Simulation summary

* (101) surface of α-cristobalite SiO2 with 4.9 Q³ silanols/nm², band of the antisymmetric Hf-Cl stretch of Cl bonded to Hf (the higher in wavenumber of 2 such; one mode per cell) at the reacting site after the step Hf-O-H* + HfCl4 → Hf-O-HfCl3* + HCl (earlier: HfCl4 binds at O-H and loses Cl as HCl, then H2O replaces the grafted group's Cl with OH, releasing HCl (three times)), computational cell 1.6 nm² in area: rev-vdW-DF2 (remark: such values missed their lab check in r2SCAN+rVV10; the product may have lower forms; less sure, as it couples to atoms that were held) harmonic frequency 378 1/cm
* Si(110) surface with all other sites capped by H, band of the symmetric Si-Cl stretch of Cl bonded to Si (mixed with the Si-Si stretch of Si bonded to three Cl and Si; one mode per cell) at the reacting site after the step SiHCl3(g) → SiCl3* + H* (at two bonded surface atoms (bare Si and bare Si)), computational cell 1.3 nm² in area: PBEsol (remark: the product may have lower forms) harmonic frequency 518 1/cm